| Crystal | Symmetry | System | Method | Calculated energy gap [eV] | measured |
|---|---|---|---|---|---|
| Mg2Si | Pnma | (001) surface, 4.0 Å film | HSE06 hybrid DFT | 0.3 | bulk Mg2Si (antifluorite, Fm-3m): band gap = 0.77 eV (0 K) |
| trigonal Be1 Se2 Te1 Zn2 | P3m1 | (11-20) facet, 8.0 Å slab | r2SCAN+D3(BJ) | 2.6 | - |
| rhombohedral Ga1 N1 Ti2 | R3m | - | DFT (PBEsol) | 0.0 | - |
| rhombohedral Mn1 Ni3 | R-3m | (0001) facet, 10.1 Å slab | PBEsol+DMFT | 0.0 | bulk Mn1 Ni3 (ordered fcc, Pm-3m): band gap = 0 eV (metallic, no gap) |